Q: What does r²SCAN give for a freestanding (001) thin film (t = 0.57 nm) of TaP (I41md, #109) (4 atomic layers, unlike faces with the top one Ta-terminated, with 9 Cl atoms/nm² adsorbed in an ordered layer on the top face)?
A: The adsorbate height h_Cl measured from the film's topmost atom is 1.88 Å and the shortest Cl–Ta adsorbate–substrate distance is 2.51 Å.